Q: What does r2SCAN+D3(BJ) give for a two-dimensional crystal of NbW₄S₁₀ (Cm) (number of layers: 1)?
A: The work function is 5.89 eV.

Task: estimate the PBEsol result for MgCoCrS₄ (Imma).
Answer: largest spin moment on one atom 2.686 μB